Computed values

t-Hf$_{0.5}$Zr$_{0.5}$O$_{2}$ (101) slab in vacuum (P42/nmc, 6 cation layers), indexed on a 3.6 × 3.6 × 5.2 Å cell, Hf and Zr in alternate planes, with 2 H2O taken up on each face, doped with 1 La for Hf and 1 interstitial H per 45 Å² cell, dopants in the second cation layer at the face with the higher vacuum level before doping / LDA on r²SCAN+rVV10 geometries (remark: not checked against measurements) / solution energy E$_{sol}$ referenced to h-La$_{2}$O$_{3}$, H$_{2}$O and m-HfO$_{2}$: -0.461 eV per La